We ran DFT-LDA on B_S (site 2 of 2) in Y4CSeS2 [No. 10] (1 out of 8) (remark: doubtful: it includes the strain energy of another functional's geometry) and found that its ΔE_sub is 5.49 eV.

When Pd substituting for Cu (site 3 of 5) in LaCu10In [Pmmm] (1 in 20) is calculated with r2SCAN meta-GGA, the ΔE_sub is -0.71 eV.